First-principles data

Rb3PaSe4 [Cmmm] | r2SCAN+rVV10 | calculated direct band gap with SOC 1.28 eV
Cs2Ce2YS6 [C2/m] | r2SCAN+rVV10 | ΔHf -2.12 eV atom⁻¹
Tl2ZrW3O12 [R-3m] | r2SCAN shifted to the HSE06 gap | E_onset (direct absorption, α = 1/μm) 4.19 eV | calculated absorption edge offset above Eg 0.19 eV | E_onset (direct absorption, α = 10/μm) 4.56 eV | direct absorption coefficient at 589 nm 0.00 per μm | theoretical maximum power conversion efficiency of a 0.5 μm thick solar cell from direct absorption 0.0 %
Cs2Na2ZrTe4 [C222] | r2SCAN+rVV10 | nearest-neighbour bond length d(Zr–Te) 2.76 Å | nearest-neighbour bond length d(Na–Te) 3.03 Å | nearest-neighbour bond length d(Cs–Te) 3.99 Å
V4W2Al3 [P-1] | DFT (r2SCAN) | Re(ε) at 633 nm 3.8 | imaginary part of the dielectric function at 633 nm 25
K3UTe4 [P2/c] | r2SCAN+rVV10 | volume 38.5 Å³/atom
C11H17NO2 [P21] | r2SCAN+rVV10 | average Bader volume of C 9.2 Å3 | average Bader volume of H 5.5 Å3 | average Bader volume of O 15.4 Å3 | average Bader volume of N 14.5 Å3
Ce4RuPt3 [Pmm2] | DFT (r2SCAN) | volume 23.4 Å³/atom
CoPaON [P4/mmm] | DFT (r2SCAN) | Co 3d partial density of states at the Fermi level per eV per Co atom 0.16 | Pa 6d partial density of states at the Fermi level per eV per Pa atom 0.25 | Pa 5f partial density of states at the Fermi level per eV per Pa atom 1.60 | O 2p partial density of states at the Fermi level per eV per O atom 0.022 | N 2p partial density of states at the Fermi level per eV per N atom 0.013
CaIn2As2O7 [R32] | hybrid DFT (HSE06) | calculated direct band gap 4.19 eV | calculated band gap with SOC 4.19 eV
AgNi4S8 [F-43m] | DFT (r2SCAN) | site-resolved magnetic moment (Ni) 0.17 Bohr magnetons
Ca2La2Rh3 [R-3m] | DFT (r2SCAN) | interband imaginary permittivity ε″ at 0.5 eV 28 | interband imaginary permittivity ε″ at 0.75 eV 44 | interband imaginary permittivity ε″ at 1 eV 44 | interband imaginary permittivity ε″ at 1.25 eV 32 | interband imaginary permittivity ε″ at 1.5 eV 24 | interband imaginary permittivity ε″ at 2 eV 15